transition-state theory on r2SCAN+rVV10 run on α-cristobalite SiO2(101) surface with 2.4 trimethylsiloxy groups/nm² and 2.4 OH/nm², etch step (*O)Si(CH3)3 + HF(g) + HF(g) → *OH + HF(g) + SiF(CH3)3(g) (HF breaking the last Si-O back bond, with a second HF as the proton's relay), 1.63 nm² supercell (remark: this method missed its lab check on barriers; a higher saddle may lie on the way) finished: log10 of the surface reaction rate constant in s⁻¹ at 25 °C, from the adsorbed state = -12.1, log10 of the surface reaction rate constant in s⁻¹ at 250 °C, from the adsorbed state = -1.7, log10 of the surface reaction rate constant in s⁻¹ at 600 °C, from the adsorbed state = 3.8